Computed values

According to HSE06, FeRhPd2 (P4/mmm) (on the lattice of FeRhNi2) has a density of states within about 0.2 eV of the Fermi level of 0.308 states/eV per atom, a spin polarisation near the Fermi level of -2.35 % and a largest spin moment on one atom of 3.453 μB. At the r²SCAN level, orthorhombic ordered MnAl₁.₅Ga₁.₅ (C222) (under biaxial strain of -1.2% in the (001) plane) shows a density of states within about 0.2 eV of the Fermi level of 0.279 states/eV per atom, a spin polarisation near the Fermi level of 59.95 % and a largest spin moment on one atom of 2.258 μB. According to PBEsol, orthorhombic C2 Hf1 V2 (Immm) (lattice fixed to that of TiV₂C₂) has a density of states within about 0.2 eV of the Fermi level of 0.359 states/eV per atom. According to HSEsol, tetragonal Ge1 Mn8 (I4/mmm) (under biaxial strain of -1.6% in the (001) plane) has a density of states within about 0.2 eV of the Fermi level of 0.526 states/eV per atom, an energy relative to the unstrained cell of 6.797 meV/atom and a mean in-plane stress, positive in tension of -6.648 GPa.